{"formula": "WIrB4", "sg": "P-6m2", "xc": "Meep, on r²SCAN", "contrast for dense lines and spaces on the mask [%]": 97.1, "mask's best-focus shift between two pitches [nm]": 5.5}
{"formula": "BiTa3", "sg": "Pm-3n", "xc": "Meep, on r²SCAN", "contrast for dense lines and spaces on the mask [%]": 94.1, "mask's best-focus shift between two pitches [nm]": 6.6}
{"formula": "PtCoO2 delafossite", "xc": "Meep, on r²SCAN", "contrast for dense lines and spaces on the mask [%]": 98.0, "mask's best-focus shift between two pitches [nm]": 5.8}
{"formula": "Bi2AuHf5", "sg": "I4/mcm", "xc": "Meep, on r²SCAN", "contrast for dense lines and spaces on the mask [%]": 94.4, "mask's best-focus shift between two pitches [nm]": 5.6}
{"formula": "MoWScB6", "sg": "P3m1", "xc": "Meep, on r²SCAN", "contrast for dense lines and spaces on the mask [%]": 96.9, "mask's best-focus shift between two pitches [nm]": 5.6}
{"formula": "WFe2B2", "sg": "Cmmm", "xc": "Meep, on r²SCAN", "contrast for dense lines and spaces on the mask [%]": 93.7, "mask's best-focus shift between two pitches [nm]": 6.9}
{"formula": "Ru4GaGe3", "sg": "R3", "xc": "Meep, on r²SCAN+rVV10", "contrast for dense lines and spaces on the mask [%]": 96.5, "mask's best-focus shift between two pitches [nm]": 5.3}
{"formula": "ThAu2Sn", "sg": "P63/mmc", "xc": "Meep, on r²SCAN", "contrast for dense lines and spaces on the mask [%]": 93.8, "mask's best-focus shift between two pitches [nm]": 8.0}
{"formula": "La2Sc2O5", "sg": "Imma", "xc": "Meep, on r²SCAN", "contrast for dense lines and spaces on the mask [%]": 100, "mask's best-focus shift between two pitches [nm]": 11.8}
{"formula": "Al3RuMn", "sg": "I4mm", "xc": "Meep, on r²SCAN", "contrast for dense lines and spaces on the mask [%]": 95.4, "mask's best-focus shift between two pitches [nm]": 5.8}
{"formula": "ReWB4", "sg": "P-6m2", "xc": "Meep, on r²SCAN", "contrast for dense lines and spaces on the mask [%]": 96.0, "mask's best-focus shift between two pitches [nm]": 5.5}
{"formula": "In6HgTe4", "sg": "P-1", "xc": "Meep, on r²SCAN+rVV10", "contrast for dense lines and spaces on the mask [%]": 93.2, "mask's best-focus shift between two pitches [nm]": 15.9}